Simulation summary

At the DFT (PBEsol) level, InAl₄P₂Sb₃ (Cm) (remark: doubtful) shows a static permittivity of 14.0.